formula	symmetry	case	functional	remark	result
Al2CuNiPt2Ti2	P-4m2, no. 115	-2% uniaxial deformation along [001]	r²SCAN	-	lowest optical phonon at the zone centre (negative if imaginary) -27.07 cm⁻¹
CaZrO3	R-3	-	HSE06	-	lowest optical phonon at the zone centre (negative if imaginary) 161.9 cm⁻¹
orthorhombic CuSrO2	-	-3% (010) biaxial strain	r²SCAN	-	longest distance from O to its first shell of neighbours 1.928 Å; strain normal to the (010) plane 2.069 %
Ni2Mo	Fd-3m, no. 227	-	r²SCAN	doubtful	phonon-limited resistivity at 300 K 53.2 μΩ cm
AgHS	Aem2, no. 39	+0.75% (100) biaxial strain	LDA	doubtful: it relaxed to a cell whose proportions differ from the given one's by over 8%	energy relative to the unstrained cell 0.098 meV/atom; mean in-plane stress, positive in tension 0.108 GPa
SnGe5S2Te4	Cm, no. 8	+1% uniaxial deformation along [100]	GGA-PBEsol	-	lowest optical phonon at the zone centre (negative if imaginary) 42.99 cm⁻¹
FeZnSb	P4/nmm, no. 129	-	PBEsol+DMFT	-	largest lasting moment of a d shell in the paramagnet 0.538 μB; largest instantaneous moment of a d shell 1.789 μB; mass enhancement of the quasiparticles 1.601
CdZn4S5	R3m	-	r²SCAN	-	lowest optical phonon at the zone centre (negative if imaginary) 38.30 cm⁻¹; mean lattice thermal conductivity at 300 K 11.17 W/(m K); lattice thermal conductivity across the c axis at 300 K 12.69 W/(m K); lattice thermal conductivity along the c axis at 300 K 8.123 W/(m K); mean lattice thermal conductivity at 300 K with a single isotope of each element 11.72 W/(m K)
Pd2CaAsP3	Imm2, no. 44	+1.2% (001) biaxial strain	r²SCAN	-	longest distance from Pd to its first shell of neighbours 2.795 Å; strain normal to the (001) plane -0.721 %
In2Ga2SSe3	Pm	-2% biaxial strain in the (001) plane	LDA	-	volume 24.5 Å³/atom
ordered Sn0.125Si0.875	I-42m, no. 121	at 4 GPa	GFN1-xTB (tight binding)	-	calculated band gap 0.00 eV
Ru2W3CN4	P3m1	-	PBEsol+DMFT	-	largest lasting moment of a d shell in the paramagnet 0.459 μB; largest instantaneous moment of a d shell 1.731 μB; mass enhancement of the quasiparticles 1.283